Formula, Symmetry, System, Theory, Remark, Result
InPSe2S2, C2, -, r2SCAN+rVV10 and r2SCAN, signs depend on the cell's orientation, piezoelectric stress coefficient e14 -0.02 C/m²; piezoelectric stress coefficient e16 -0.09 C/m²; piezoelectric stress coefficient e21 0.14 C/m²; piezoelectric stress coefficient e22 -0.08 C/m²; piezoelectric stress coefficient e23 -0.22 C/m²; piezoelectric stress coefficient e25 -0.19 C/m²
NaCuTiS3, Pnma, holes, HSE06+SOC, -, S at carrier concentration 1e+18 cm⁻³ and T = 300 K 562 μV K⁻¹; S at carrier concentration 1e+19 cm⁻³ and T = 300 K 364 μV K⁻¹; S at carrier concentration 1e+20 cm⁻³ and T = 300 K 173 μV K⁻¹; S at carrier concentration 1e+21 cm⁻³ and T = 300 K 22 μV K⁻¹
Sr3SbN, P63/mmc, holes, r2SCAN+SOC, -, largest ratio of power factor to scattering time at 300 K with a thermopower of at least 100 μV/K in magnitude 2.4 ×10¹⁰ W/(m K² s); largest ratio of power factor to scattering time at 600 K with a thermopower of at least 100 μV/K in magnitude 7.0 ×10¹⁰ W/(m K² s); largest ratio of power factor to scattering time at 900 K with a thermopower of at least 100 μV/K in magnitude 15 ×10¹⁰ W/(m K² s)
PdAu2Zn2, R-3m, -, PBEsol+SOC, -, plasma frequency along the a axis 7.2 eV; plasma energy along the c axis 5.0 eV
AcPaS4, P4/mmm, -, r2SCAN+rVV10, -, Ac phonon band center 87 cm^-1; Pa phonon band center 97 cm^-1; S phonon band center 222 cm^-1
Ho2CuGe4O12, P-1, -, r2SCAN, -, square root of the per-axis mean-square displacement (MSD) of Ho at 298 K 0.074 Å; square root of the per-axis mean-square displacement (MSD) of Cu at 298 K 0.088 Å; square root of the per-axis mean-square displacement (MSD) of Ge at 298 K 0.075 Å; square root of the per-axis mean-square displacement (MSD) of O at 298 K 0.100 Å
tolovkite (IrSbS), P2_13, -, r2SCAN+SOC, -, intrinsic conductivity per unit relaxation time (σ/τ) at T = 900 K 0.0013 ×10¹⁸ per Ω m s
ZrGeSe3S, Cmc2_1, -, HSE06+SOC, -, Seebeck coefficient along a at zero doping and T = 600 K -639 μV K⁻¹; Seebeck coefficient along a at zero doping and T = 900 K -465 μV K⁻¹; intrinsic Sbb(600 K) 253 μV K⁻¹; intrinsic Sbb(900 K) 276 μV K⁻¹; intrinsic Seebeck coefficient along the c axis at 600 K 918 μV K⁻¹; intrinsic Seebeck coefficient along the c axis at 900 K 688 μV K⁻¹
SnSiO3, R-3, electrons, HSE06+SOC, -, max. power factor/τ (T = 300 K) 19 ×10¹⁰ W/(m K² s); max. power factor/τ (T = 600 K) 38 ×10¹⁰ W/(m K² s); max. power factor/τ (T = 900 K) 55 ×10¹⁰ W/(m K² s)
Ca4SbPO, I4mm, holes, r2SCAN+SOC, -, largest ratio of power factor to scattering time at 300 K with a thermopower of at least 100 μV/K in magnitude 4.8 ×10¹⁰ W/(m K² s); largest ratio of power factor to scattering time at 600 K with a thermopower of at least 100 μV/K in magnitude 19 ×10¹⁰ W/(m K² s)
lead sesquioxide, R-3, temp. 300 K, r2SCAN+rVV10, -, phonon frequency below which 50% of the heat is carried for a grain size of 100 nm 43 cm^-1; phonon frequency below which 90% of the heat is carried for a grain size of 100 nm 205 cm^-1
AgHg2AlTe4, I-42m, -, r2SCAN+rVV10, -, isochoric specific heat capacity (298 K) 0.184 J/(g K)
Cd4Te3Se, R3m, -, r2SCAN+rVV10, -, % change in a per 1% change in cell volume 0.34; % change in c per 1% change in cell volume 0.32
L12 NbRu3, -, -, r2SCAN, -, maximum phonon energy 26 meV
Fe3VSe4, P-4, at 600 K, r2SCAN, -, 50% quantile of the κL-weighted phonon frequency distribution 33 cm^-1; 90% quantile of the κL-weighted phonon frequency distribution 74 cm^-1
Sn2O(SO4), P-421c, -, r2SCAN, -, highest polar longitudinal optical phonon frequency 1164 cm^-1